Calculated properties

Q: What does r²SCAN give for HfPtPdAg (I-4m2)?
A: The formation energy is -0.72 eV/atom.

Task: estimate the MACE-MPA-0 (machine-learned potential) result for TaW3V4Ge4 (I4mm).
Answer: formation energy -0.10 eV/atom

Q: What does r²SCAN give for LiLaNBr (R3m)?
A: The formation energy is -1.67 eV/atom.

Task: estimate the AM05 result for Mg2SiGeBi4 (I-4).
Answer: formation energy 0.15 eV/atom

Q: What does r²SCAN give for YScCu2O2Se2 (P4mm)?
A: The formation energy is -2.10 eV/atom.

Q: What does vdW-DF3-opt1 give for AuPd2Al4 (Cmmm) (remark: doubtful: it includes the strain energy of another functional's geometry)?
A: The formation energy is -0.62 eV/atom.

Task: estimate the HSE06 result for Pb6S5Se (P-3m1).
Answer: formation energy -0.57 eV/atom

Q: What does PET-MAD-S 1.6+D3(BJ) (machine-learned potential) give for CsLi2F3 (I4/mmm)?
A: The formation energy is -3.08 eV/atom.